harmonic transition-state theory on r2SCAN+rVV10//rev-vdW-DF2 gives the reaction MoHOCl2* → MoOCl2* + H* on Mo(110) (remark: the same calculation in rev-vdW-DF2 missed its lab check on barriers; a pose with a barely broken bond is lower; only an estimate, as no saddle converged) a log10(k_1/s⁻¹), forward step, T = 200 °C of 12.6, a log10(k_1/s⁻¹), forward step, T = 300 °C of 12.8 and a log10(k_1/s⁻¹), forward step, T = 400 °C of 12.9.

harmonic transition-state theory on optB88-vdW//rev-vdW-DF2 gives decomposition of adsorbed CHCC to adsorbed CH and adsorbed C2 on the Ru(10-15) surface (remark: the same calculation in rev-vdW-DF2 missed its lab check on barriers) a log10(k_1/s⁻¹), forward step, T = 200 °C of 1.3, a log10(k_1/s⁻¹), forward step, T = 300 °C of 3.3, a log10(k_1/s⁻¹), forward step, T = 400 °C of 4.8 and a log10 of the reverse rate constant in s⁻¹ at 300 °C, per site at unit coverages of -1.4.

harmonic transition-state theory on rev-vdW-DF2 predicts that CCCC(a) → CCC(a) + C(a) on the iridium (111) surface (remark: this method missed its lab check on barriers) has a log10(k_1/s⁻¹), forward step, T = 200 °C of 2.4, a log10(k_1/s⁻¹), forward step, T = 300 °C of 4.3, a log10(k_1/s⁻¹), forward step, T = 400 °C of 5.6 and a log10 of the reverse rate constant in s⁻¹ at 300 °C, per site at unit coverages of 0.0.

harmonic transition-state theory on optB88-vdW//rev-vdW-DF2 predicts that the reaction hfac* + HCOOH* → Hhfac* + HCOO* on Rh(211) (Hhfac: hexafluoroacetylacetone (enol), hfac: hexafluoroacetylacetonate) (remark: the same calculation in rev-vdW-DF2 missed its lab check on barriers) has a base-10 logarithm of the per-site forward rate constant in s⁻¹ at 200 °C and unit coverages of 11.6, a base-10 logarithm of the per-site forward rate constant in s⁻¹ at 300 °C and unit coverages of 11.7, a base-10 logarithm of the per-site forward rate constant in s⁻¹ at 400 °C and unit coverages of 11.7 and a log10 of the reverse rate constant in s⁻¹ at 300 °C, per site at unit coverages of 6.3.

harmonic transition-state theory on rev-vdW-DF2 gives the reaction C2H4* → 2 CH2* on Ni-terminated δ-Ni2Si(100) (axes b < a < c) (remark: this method missed its lab check on barriers) a log10(k_1/s⁻¹), forward step, T = 200 °C of -5.9, a log10(k_1/s⁻¹), forward step, T = 300 °C of -2.8, a log10(k_1/s⁻¹), forward step, T = 400 °C of -0.6, a log10 of the reverse rate constant in s⁻¹ at 300 °C, per site at unit coverages of 6.2 and a log10 of the reaction probability per incident gas molecule at 300 °C of -7.4.